DFT results

r²SCAN+rVV10 gives the band of the bend of OH bonded to Hf (2 modes per cell) at the reacting site before the step Hf-O-H* + Zr(NMe2)4 → Hf-O-Zr(NMe2)3* + HNMe2 (earlier: HfCl4 binds at O-H and loses Cl as HCl, then H2O replaces the grafted group's Cl with OH, releasing HCl (three times)) on α-cristobalite SiO₂(101) surface with 4.9 single silanol groups per nm² (1.6 nm² per periodic cell) (remark: less sure, as it couples to atoms that were held) a weight of the assigned motion in the band of 58 %.